DFT results

SiGe in F-43m, lattice Si atom given an initial recoil energy, 4-fold coordinated by Ge, 144 atoms in the cell, 0 K, knock-on direction ≈3° from [-1-1-1] and 68° from an outward bond vector, Ge atom 4.1 Å ahead and 2.1 Å off that line, one run with recoil energy 9.95 eV by r2SCAN molecular dynamics -> recoil atom kinetic energy after 4.04 fs 9.43 eV, recoil atom kinetic energy after 5.44 fs 9.11 eV, recoil atom kinetic energy after 8.31 fs 8.40 eV, recoil atom kinetic energy after 11.31 fs 7.74 eV, recoil atom kinetic energy after 17.65 fs 6.73 eV, recoil atom kinetic energy after 24.44 fs 5.79 eV
Si in Fd-3m, lattice Si atom given an initial recoil energy, PKA coordinated by 4 Si, 144-atom supercell, 0 K, recoil direction [0.03 -1 0.37], 43° from the direction to a bonded neighbor, impact parameter 1.2 Å with the Si atom 4.3 Å ahead, single trajectory, PKA energy 15.7 eV by r2SCAN molecular dynamics -> recoil atom kinetic energy after 3.26 fs 14.94 eV, recoil atom kinetic energy after 5.51 fs 13.67 eV, recoil atom kinetic energy after 7.86 fs 12.00 eV, recoil atom kinetic energy after 11.73 fs 9.65 eV, recoil atom kinetic energy after 17.46 fs 8.18 eV, recoil atom kinetic energy after 25.22 fs 6.74 eV
Si3N4, lattice N atom given an initial recoil energy, β phase of Si3N4, site on a 3-fold axis coordinated by 3 Si, 182 atoms, T = 0 K, one 17.2 eV recoil event directed about 3° from [0001] and at 87° to a bond vector from the site, aimed 0.1 Å wide of the N atom 2.9 Å ahead by r2SCAN molecular dynamics -> recoil atom kinetic energy after 26.35 fs 0.00 eV, recoil atom kinetic energy after 38.47 fs 0.17 eV, recoil atom kinetic energy after 57.77 fs 0.30 eV, recoil atom kinetic energy after 88.42 fs 0.02 eV, recoil atom kinetic energy after 131.01 fs 0.04 eV, recoil atom kinetic energy after 195.22 fs 0.09 eV